Simulation summary

| Formula | Case | Method | Remark | Result |
|---|---|---|---|---|
| adsorbed trisilylamine on the clean Al(111) surface | molecular adsorbate, areal density 0.91 nm⁻² | vdW-DF2 | the same calculation in r2SCAN+rVV10 missed its lab check | adsorption energy (negative if bound) -0.47 eV |
| amorphous indium gallium zinc oxide with an atomic ratio of In:Ga:Zn = 3:1:1 | O atom (bonded to 3 In; 2.77 Å from the defect) at interstitial H (charge +1; as a hydroxyl; nearest metals In at 2.3 Å, In at 2.6 Å, In at 2.7 Å, In at 2.9 Å and In at 3.3 Å) | r2SCAN | such values missed their lab check; a learned potential made the glass; includes a lasting rearrangement of the glass | nuclear quadrupole coupling constant C_Q of ¹⁷O 5.55 MHz; asymmetry parameter η of the electric field gradient tensor 0.45 |
| rock-salt MgO | Ni dopant on a Mg site, charge -1, spin 1/2, about D2h symmetry, nucleus: O with 5 Mg at 1.99 to 2.09 Å and 1 Ni at 2.23 Å, 2.23 Å from the atom with the most spin, mean of 2 alike | r2SCAN on HSE06 geometries | in a test radical the isotropic part was over 25% off the all-electron value | ¹⁷O hyperfine coupling (Axx + Ayy + Azz)/3 -10.4 MHz; ¹⁷O anisotropic HFCC A_aniso (A∥ = A_iso + 2A_aniso) -2.71 MHz |
| elementary step HCOOH* → HCO* + OH* over Mo(110) in the presence of 2.9 preadsorbed (CH3)3CN species per nm² | 1.75 nm² surface supercell | r2SCAN+rVV10//rev-vdW-DF2 | not checked against measurements | ΔE_rxn (species adsorbed separately) -1.49 eV |
| substrate-free ZrO2 film with a thickness of 8 cation layers, cut parallel to the (101) plane of the polar Pca21 crystal | [001] polar axis, 1×2 in-plane supercell, 1 extra O²⁻ on the positive surface and 1 missing from the negative surface per 74 Å² | one-shot HSE06 on r2SCAN+rVV10 orbitals and geometries | not checked against measurements; the bare film is only metastable | reaction energy per pair of charges placed on the surfaces, relative to the clean slab (negative if favourable) -1.482 eV; IE shift vs. bare film (from bulk Ev, avg. of both faces) -0.23 eV |
| otherwise clean Si(111)-2×2 with adatoms | band of the bend of SiH bonded to four Si (mixed with the bend of GeH bonded to three Si; 2 modes per cell) at the reacting site before the step H* + H* → H2(g) (at an adatom and the nearest rest atom (Si-H and Ge-H)), 1.5 nm² supercell | r2SCAN+rVV10 | not checked against measurements | absolute IR intensity A per cell (E-field perpendicular to the surface) 0.0 km/mol |
| monoclinic HfO2 | pair made of a Lu dopant on a Hf site and a Zr dopant on a Hf site, charge +1, spin 1, about C1 symmetry, nucleus: O with 3 Hf at 2.04 to 2.17 Å, 2.61 Å from the atom with the most spin | HSE06 | - | principal component of A(¹⁷O) with the smallest absolute value 0.40 MHz; ¹⁷O principal hyperfine coupling constant (middle by magnitude) 0.72 MHz; ¹⁷O A-tensor eigenvalue of largest magnitude -27.1 MHz; core-polarisation term of the isotropic ¹⁷O HFCC 7.81 MHz |
| w-AlN | pair made of a C dopant on a N site and a Mg dopant on an Al site, charge +1, spin 1/2, about C1 symmetry, nucleus: Al with 4 N at 1.87 to 1.96 Å, 2.91 Å from the atom with the most spin | PBEsol on HSE06 geometries | this charge is never the stable one; the isotropic part lacks core polarization | a_iso(²⁷Al) 41.0 MHz; ²⁷Al dipolar hyperfine coupling b (A∥ = a_iso + 2b) 4.16 MHz |